Simulation summary

At the r2SCAN+rVV10 with HSE06 band edges level, ZrS3 on antimonene (remark: this method failed a lab check: barrier for holes) shows a valence-band edge of antimonene above that of ZrS3 of 1.63 eV.
At the r2SCAN+rVV10 with HSE06 band edges level, a MoTeS/MoxW1−xS2 (x = 0.25) heterobilayer (remark: this method failed a lab check: barrier for holes) shows a valence-band edge of Mo0.25W0.75S2 above that of MoTeS of 0.237 eV.
According to r2SCAN+rVV10 with HSE06 band edges, InSe on In2Se3-tet (remark: this method failed a lab check: barrier for holes) has a valence-band edge of In2Se3-tet above that of InSe of 0.970 eV.
According to r2SCAN+rVV10 with HSE06 band edges, a Bi2Se3/HfS2 heterobilayer (remark: this method failed a lab check: barrier for holes) has a valence-band edge of HfS2 above that of Bi2Se3 of -0.531 eV.
At the r2SCAN+rVV10 with HSE06 band edges level, a SiH/BiITe heterobilayer (remark: this method failed a lab check: barrier for holes) shows a valence-band edge of BiITe above that of SiH of -0.215 eV.
At the r2SCAN+rVV10 with HSE06 band edges level, a PtSTe/PtSeS heterobilayer (remark: this method failed a lab check: barrier for holes) shows a valence-band edge of PtSeS above that of PtSTe of -1.40 eV.
According to r2SCAN+rVV10 with HSE06 band edges, a ZrNBr/MoO3 heterobilayer (remark: unreliable, as it has next to no gap; this method failed a lab check: barrier for holes) has a valence-band edge of MoO3 above that of ZrNBr of -2.40 eV.
According to r2SCAN+rVV10 with HSE06 band edges, ZrS2 on MoTe2 (remark: unreliable, as it has next to no gap; this method failed a lab check: barrier for holes) has a valence-band edge of MoTe2 above that of ZrS2 of 1.73 eV.
According to r2SCAN+rVV10 with HSE06 band edges, a PtSeS/MoTe2 heterobilayer (remark: this method failed a lab check: barrier for holes) has a valence-band edge of MoTe2 above that of PtSeS of 1.44 eV.
According to r2SCAN+rVV10 with HSE06 band edges, a WSeTe/WS2 heterobilayer (remark: this method failed a lab check: barrier for holes) has a valence-band edge of WS2 above that of WSeTe of -1.14 eV.
According to r2SCAN+rVV10 with HSE06 band edges, ZrS2 on Mo0.25W0.75S2 (remark: this method failed a lab check: barrier for holes) has a valence-band edge of Mo0.25W0.75S2 above that of ZrS2 of 0.990 eV.
At the r2SCAN+rVV10 with HSE06 band edges level, a PtTeSe/ZrS2 heterobilayer (remark: this method failed a lab check: barrier for holes) shows a valence-band edge of ZrS2 above that of PtTeSe of -1.26 eV.
According to r2SCAN+rVV10 with HSE06 band edges, a SiH/ZrSeS heterobilayer (remark: this method failed a lab check: barrier for holes) has a valence-band edge of ZrSeS above that of SiH of -0.733 eV.
According to r2SCAN+rVV10 with HSE06 band edges, a WSe2/MoxW1−xTe2 (x = 0.5) heterobilayer (remark: this method failed a lab check: barrier for holes) has a valence-band edge of Mo0.5W0.5Te2 above that of WSe2 of 0.283 eV.
At the r2SCAN+rVV10 with HSE06 band edges level, PtTeSe on PdS2 (remark: this method failed a lab check: barrier for holes) shows a valence-band edge of PdS2 above that of PtTeSe of -0.637 eV.
At the r2SCAN+rVV10 with HSE06 band edges level, a MoTeSe/PtSe2 heterobilayer (remark: this method failed a lab check: barrier for holes) shows a valence-band edge of PtSe2 above that of MoTeSe of -0.0624 eV.